GeTiO4 [P-42_1m], with the lattice vectors of HfTiO4; PBE (remark: without LO-TO splitting); highest optical phonon frequency at Γ: 642 cm-1
InAlAsSb [Pmm2], (001) in-plane biaxial strain of +1.2%; PET-MAD-S 1.6 (machine-learned potential) (remark: without LO-TO splitting); highest optical phonon frequency at Γ: 321 cm-1